Nd2Tb4O8(O2) in C2/c
functional: r²SCAN
enthalpy of formation: -3.5 eV/atom

InPdCaGe2 in P4/nmm, spin-unpolarized
functional: r²SCAN
enthalpy of formation: -0.5 eV/atom

Y5C3As in Cmcm
functional: r²SCAN
enthalpy of formation: -0.7 eV/atom

MoZr2GaN5 in P1
functional: r²SCAN
enthalpy of formation: -1.2 eV/atom

Nb7Ti2S14 in Cmcm
functional: r²SCAN
enthalpy of formation: -1.4 eV/atom

CoMnF6 in P-1
functional: r2SCAN+U
enthalpy of formation: -2.5 eV/atom

BeFe3Zr3Si2 in P-62m
functional: r²SCAN
enthalpy of formation: -0.5 eV/atom

Mo6Zr2N3 in Pmma
functional: r²SCAN
enthalpy of formation: -0.7 eV/atom

WS2 in P-6m2
functional: r2SCAN+rVV10
enthalpy of formation: -0.9 eV/atom
expt.: WS2 (hexagonal, P63/mmc): formation enthalpy -259.4 kJ/mol (298 K)

GaCdAsPo in P3m1
functional: r²SCAN
enthalpy of formation: -0.2 eV/atom

ReTiSr2O6 in Fm-3m
functional: r2SCAN+U
enthalpy of formation: -2.9 eV/atom

VSeF2 in R-3m
functional: r2SCAN+U+rVV10
enthalpy of formation: -2.1 eV/atom